1. Eu5Sn3S12 (Pmc21): r²SCAN formation energy -1.54 eV per atom
2. LaIrPtIn5 (Imm2): r²SCAN L* 79, color coordinate a* 0.00, CIE 1976 b* coordinate 1, CIELAB chroma C* 1
3. K2CrF5 (Pnma): r2SCAN+U distance to the convex hull 0.0 meV atom⁻¹, theoretical density 3.18 g/cm3
4. rhombohedral B₃Ba₃FeO₉ (R3̄): r2SCAN+U B–O nearest-neighbor distance 1.37 angstrom, Fe–O nearest-neighbor distance 2.03 angstrom, Ba–O nearest-neighbor distance 2.70 angstrom